| crystal | symmetry | system | functional | defect formation enthalpy at mid-gap EF under the growth conditions most favourable to the defect [eV] |
|---|---|---|---|---|
| Zn3CdSe4 | P-43m, #215 | antimony at the selenium position (Sb_Se) | the study of a defect (r2SCAN, against HSE06's band edges, with one trapped carrier's self-interaction removed) | 1.27 |